Calculated properties

A (10-10)-oriented film of AlB6Hf2 (~9 Å thick ({11-20} of the parent hexagonal lattice), outermost Hf replaced by Nb) was studied in GGA-PBEsol, where its mean distance to the nearest neighbour equals 1.958 Å, its height between the outermost atoms equals 7.635 Å and its distance from a replaced site to the nearest atom of the rest of the film equals 2.397 Å.